We ran DFT-PBE on ZrHfSrBaO6 [F-43m] and found that its cell volume per atom is 15 Å^3/atom.